Task: estimate the DFT-r2SCAN result for monoclinic BaYb2Mo4O16 (space group #15).
Answer: hole mass (at 2° from the normal to the bc plane) 3.4 m_e, hole mass (at 2° from c) 9.8 m_e and hole mass (along b) 28 m_e

Task: estimate the r²SCAN+U result for CoF2 (space group Pa-3).
Answer: mean spins with what they induce (Co) 3 μB

Q: What does DFT-r2SCAN give for hexagonal Zr3NiRhPtAl3 (space group #174)?
A: The field gradient Vzz (Zr) is 4.54 ×10²¹ V/m², the field gradient's asymmetry (Zr) is 0.09, the quadrupole coupling size (Zr) is 19.3 MHz, the highest NQR line (Zr) is 5.79 MHz, the field gradient Vzz (Ni) is 3.39 ×10²¹ V/m² and the field gradient's asymmetry (Ni) is 0.00.

Task: estimate the DFT-r2SCAN result for Zr4IrBi2 (space group I4/mcm).
Answer: formation energy -0.64 eV per atom

Q: What does DFT-r2SCAN give for tetragonal MgTa2Rh3 (space group #123)?
A: The unscreened plasma energy of free electrons is 4.90 eV, the least unscreened plasma energy over polarisations is 4.21 eV, the lowest plasmon is 14.11 eV, the plasmonic quality −ε1/ε2 at 633 nm is 0.02, the sunlight absorbed by an opaque piece is 38 % and the daylight through a 10 nm film is 22 %.

Task: estimate the DFT-HSE06 result for triclinic CdGa2TeSe3 (space group #1).
Answer: calculated least direct gap 2.18 eV, calculated band gap with spin-orbit coupling 2.04 eV and calculated least direct gap with spin-orbit coupling 2.04 eV

Task: estimate the DFT-r2SCAN result for tetragonal La2ScPt3Ga4 (space group #115).
Answer: quadrupole coupling size (Sc) 4.70 MHz and highest NQR line (Sc) 1.01 MHz

Q: What does r²SCAN+rVV10 give for rhombohedral Li2TlSbBr6 (space group #148)?
A: The energy above hull is 35 meV/atom, the cohesive energy is 2.85 eV/atom, the density is 4.27 g/cm³ and the formation energy with spin-orbit coupling is -1.103 eV/atom.

Task: estimate the r²SCAN+U result for rhombohedral CaNi(SeO4)2 (space group #148).
Answer: electron mass (in the ab plane) 0.47 m_e and electron mass (along c) 0.59 m_e

Task: estimate the DFT-r2SCAN result for tetragonal Mn2FeZn (space group #99).
Answer: interband ε2 (3 eV) 12 and interband ε2 (5 eV) 7.5

Task: estimate the DFT-r2SCAN result for monoclinic Sr2Pt2Sn3 (space group #12).
Answer: nearest neighbours (Pt–Sn) 2.72 Å and nearest neighbours (Sr–Pt) 3.22 Å

Q: What does r²SCAN+rVV10 give for monoclinic I2Cl (space group #5)?
A: The formation energy is -0.15 eV per atom.

Task: estimate the DFT-r2SCAN result for tetragonal CoPd9Cu2 (space group #123).
Answer: plasma frequency 5.67 eV, rms Fermi velocity 4.36 ×10⁵ m/s, resistivity times mean free path 8.43 ×10⁻¹⁶ Ω m², lowest plasma frequency 5.37 eV, highest plasma frequency 5.82 eV and resistivity times mean free path along best axis 8.17 ×10⁻¹⁶ Ω m²

Task: estimate the DFT-r2SCAN result for tetragonal Ni2IrGa (space group #123).
Answer: resistivity times mean free path along worst axis 8.58 ×10⁻¹⁶ Ω m² and spin polarisation of current 12 %

Task: estimate the r²SCAN+rVV10 result for triclinic NaBeCl3 (space group #2).
Answer: volume 22.8 Å³ per atom

Task: estimate the r²SCAN+rVV10 result for monoclinic LiSr2LaTe4 (space group #10).
Answer: band centre from the valence band top (filled shells, Te 5p) -1.46 eV